Computed values

PBE0-D4//rev-vdW-DF2 gives solid Tm(C2H12B2N)3(thf) (C2H12B2N has SMILES [BH3-][N+]([BH3-])(C)C) (molecular crystal, space group P21/c, 4 formula units per primitive cell) (remark: the same calculation in rev-vdW-DF2 missed its lab check on differences between like compounds) a subl. enthalpy (298 K) of 124.5 kJ mol⁻¹.